When alpha-quartz GeO2 (space group P3121) (-0.8% uniaxial strain along [1-100]) is calculated with mBEEF, the strain energy E_s is 1.243 meV/atom and the stress along the uniaxial loading direction (positive for tension) is -1.120 GPa.
When rhombohedral Br6MgSn (space group R-3) (-1.5% biaxial strain in the (0001) plane) is calculated with r2SCAN, the strain energy E_s is 1.769 meV/atom and the mean in-plane stress σ_∥ (positive = tensile) is -0.690 GPa.
We ran GAM on rhombohedral AlAs4Ga5P2 (space group R3) (+3.6% uniaxial strain along [1-100]) and found that its strain energy E_s is 9.654 meV/atom and its stress along the uniaxial loading direction (positive for tension) is 3.707 GPa.
When AlBNP (space group P3m1) (-0.75% biaxial strain in the (0001) plane) is calculated with PBEsol, the strain energy E_s is 1.815 meV/atom and the mean in-plane stress σ_∥ (positive = tensile) is -3.368 GPa.
When antiperovskite OSnSr3 (+1.6% uniaxial strain along [001], other dimensions held) is calculated with SCAN, the strain energy E_s is 2.075 meV/atom and the stress along the uniaxial loading direction (positive for tension) is 1.493 GPa.
When rhombohedral perovskite AlLaO3 (-4.5% biaxial strain in the (0001) plane) is calculated with PBEsol+D3(BJ), the strain energy E_s is 69.64 meV/atom and the mean in-plane stress σ_∥ (positive = tensile) is -25.81 GPa.
When L12 Al3Ti (-0.5% biaxial strain in the (001) plane) is calculated with PET-MAD-S 1.6 (machine-learned potential), the strain energy E_s is 0.525 meV/atom and the mean in-plane stress σ_∥ (positive = tensile) is -1.020 GPa.
When rhombohedral Al4AsP2Sb (space group R3m) (+3% biaxial strain in the (0001) plane, other dimensions held) is calculated with LDA, the strain energy E_s is 21.52 meV/atom and the mean in-plane stress σ_∥ (positive = tensile) is 4.803 GPa.
When trigonal Cd2MgS2Te (space group P3m1) (+1.5% biaxial strain in the (0001) plane) is calculated with LDA, the strain energy E_s is 3.096 meV/atom and the mean in-plane stress σ_∥ (positive = tensile) is 1.383 GPa.
We ran r2SCAN on rhombohedral As6Ga5In3P2 (space group R3m) (+1.6% biaxial strain in the (0001) plane) and found that its strain energy E_s is 5.487 meV/atom and its mean in-plane stress σ_∥ (positive = tensile) is 2.206 GPa.
We ran rVV10 on monoclinic Ca3Cl3S2SeTl3 (space group Cm) (+2% uniaxial strain along [100]) and found that its strain energy E_s is 1.428 meV/atom and its stress along the uniaxial loading direction (positive for tension) is 0.804 GPa.
We ran r2SCAN on wurtzite CdSe (+1.12% shear strain between [1-100] and [0001]) and found that its strain energy E_s is 0.145 meV/atom and its shear component of the stress tensor is 0.144 GPa.
When tetragonal ordered InP0.8Sb0.2 (space group I-4m2) (-3% biaxial strain in the (001) plane, other dimensions held) is calculated with BEEF-vdW, the strain energy E_s is 19.95 meV/atom and the mean in-plane stress σ_∥ (positive = tensile) is -3.960 GPa.
When zinc-blende Si0.5Ge0.5 (space group F-43m) (+2.25% uniaxial strain along [110], other dimensions held) is calculated with GFN1-xTB (tight binding), the strain energy E_s is 4.637 meV/atom and the stress along the uniaxial loading direction (positive for tension) is 2.791 GPa.
When ScBiS2 (space group C2/c) (-1.6% uniaxial strain along [010]) is calculated with MACE-MPA-0 (machine-learned potential), the strain energy E_s is 0.989 meV/atom and the stress along the uniaxial loading direction (positive for tension) is -0.867 GPa.
We ran PBEsol on LT-GePtTi (+3% biaxial strain in the (110) plane, other dimensions held) and found that its strain energy E_s is 32.92 meV/atom and its mean in-plane stress σ_∥ (positive = tensile) is 9.944 GPa.